Within HISS, a sheet of YSiTe₃ in P3̄1m (layer count 2) is found to have a conduction band minimum below the vacuum level of 4.6 eV.
Within GGA-PBEsol, the (010) surface of TiAl in Pmma (5.8 Å film) is found to have a theoretical VBM–CBM gap of 0.0 eV. Measurements on bulk TiAl (phase not stated) find a band gap of 0 eV (metallic, no gap).
The (110) surface of ZnO in I4/m (11.6 Å thick) was studied in HSE, where its mean distance to the closest neighbouring atom equals 1.909 Å, its z_max − z_min of the slab's atomic positions equals 9.551 Å and its shortest nearest-neighbor distance equals 1.887 Å.
Within LDA, the (010) surface of RhCoCuAl₃ in Amm2 (6.2 Å thick) is found to have a theoretical VBM–CBM gap of 0.0 eV.